First-principles data

r2SCAN molecular dynamics run on rearranged form of amorphous Si3N4 with F and NH, one impact of a neutral 25 eV He atom, incident along the normal, on a line that passes 1.77 Å from H 0.7 Å above the top and 1.30 Å from N at the top, slab at 0 K, depths below the host's highest atom, negative above it (remark: one trajectory, not a mean; a learned potential made the glass) finished: depth of the incident particle at 11.9 fs = 0.72 Å, depth of the incident particle at 13.1 fs = 0.90 Å, depth of the incident particle at 27.5 fs = 2.05 Å, depth of the incident particle at 42.1 fs = 0.83 Å, depth of the incident particle at 55 fs = -0.43 Å, depth of the incident particle at 70.4 fs = -2.41 Å
r2SCAN molecular dynamics run on (0001) face of α-quartz SiO2 bearing 9.7 geminal Si–OH per nm², after 5.6 HF per nm² were added, one impact of a neutral 50 eV Ar atom, normal incidence, aimed 0.1 Å from the highest Si atom, on a line passing 0.63 Å from O 3.1 Å above the top and 0.63 Å from H 2.6 Å above the top, slab at 0 K, depth measured below the host's highest atom, negative above it (remark: one trajectory, not a mean) finished: depth of the incident particle at 0.8 fs = -6.35 Å, depth of the incident particle at 5 fs = -5.70 Å, depth of the incident particle at 9.2 fs = -5.06 Å, depth of the incident particle at 13.5 fs = -4.43 Å, depth of the incident particle at 16.1 fs = -4.09 Å, depth of the incident particle at 19.1 fs = -3.77 Å
r2SCAN molecular dynamics run on Mo(110), with half a layer of O in threefold hollows (2×1), one impact of a neutral 35 eV Ar atom, incident along the normal, aimed at a point 0.1 Å from the middle of the widest gap between the top atoms, on a line that passes 1.57 Å from Mo 0.1 Å below the top and 1.60 Å from Mo 0.1 Å below the top, slab at 0 K, depths below the host's highest atom, negative above it (remark: one trajectory, not a mean) finished: depth of the incident particle at 36.5 fs = 0.02 Å, depth of the incident particle at 51.4 fs = 0.64 Å, depth of the incident particle at 74.4 fs = 0.11 Å, depth of the incident particle at 104.3 fs = -1.10 Å, depth of the incident particle at 132.5 fs = -2.38 Å, depth of the incident particle at 159.8 fs = -3.65 Å
r2SCAN molecular dynamics run on fluorinated monoclinic HfO2(-111), with 18.3 F per nm², after adding 6.1 HF per nm², one impact of a neutral 50 eV Ar atom, normal incidence, impact parameters 1.12 Å to H (2.2 Å deep) and 0.58 Å to O (2.9 Å deep), slab at 0 K, depth measured from the topmost host atom, positive inward (remark: one trajectory, not a mean) finished: depth of the incident particle at 26 fs = 0.40 Å, depth of the incident particle at 30.2 fs = 1.05 Å, depth of the incident particle at 44.6 fs = 2.49 Å, depth of the incident particle at 51.6 fs = 2.76 Å, depth of the incident particle at 109.9 fs = 3.54 Å, depth of the incident particle at 220.5 fs = 1.56 Å
r2SCAN molecular dynamics run on bare Cu(111), one impact of a neutral 50 eV Ar atom, incident at 75° from the normal, on a line that passes 1.76 Å from Cu at the top and 1.16 Å from Cu at the top, slab at 0 K, depths below the host's highest atom, negative above it (remark: one trajectory, not a mean) finished: depth of the incident particle at 145.6 fs = -4.08 Å